Computed values

cassiterite (SnO$_2$), Ir dopant on a Sn site (IrSn), net spin 1 μB at charge +2 and 2 μB at charge +1; HSE06 (remark: such values missed their lab check); FWHM at 0 K of the luminescence from electron capture by a centre of charge +2: 0.49 eV
sapphire (Al$_2$O$_3$), As dopant on an O site (AsO), net spin 1 μB at charge 0 and 0 μB at charge -1; DD-r2SCAN (remark: such values missed their lab check); FWHM at 0 K of the luminescence from electron capture by a centre of charge 0: 0.73 eV; PL band width W(0 K) for hole capture by the -1 state: 0.72 eV
diamond-cubic Ge (space group Fd-3m), Pd substitutional (PdGe), net spin 0 μB at charge 0 and 1 μB at charge -1; r2SCAN (remark: the spin is unsure; such values missed their lab check); PL band width W(0 K) for hole capture by the -1 state: 0.04 eV
3C-SiC (space group F-43m), Co on Si's site, net spin 4 μB at charge -1 and 3 μB at charge -2; HSE06 (remark: the spin is unsure; such values missed their lab check); PL band width W(0 K) for hole capture by the -2 state: 0.36 eV